PET-OMat-S (machine-learned potential) predicts that Mn8FeCoZn2 intermetallic in No. 139 (remark: not the ground state) has an elastic constant C44 of 99.37 GPa, a Poisson's ratio (Hill average) of 0.251, a longitudinal speed of sound in a polycrystal of 4.969 km/s, a transverse speed of sound in a polycrystal of 2.864 km/s and an elastic Debye temperature of 412.9 K.
evGW0@r²SCAN predicts that AgH4C2N3O2 in No. 14 has a theoretical band gap of 4.90 eV.
WC predicts that the scandium molybdenum oxide Sc6MoO12 in No. 148 has a theoretical band gap of 2.44 eV.
HSE06+D3(BJ) predicts that the cesium barium hydride CsBaH3 in No. 221 has a theoretical smallest direct gap of 3.147 eV.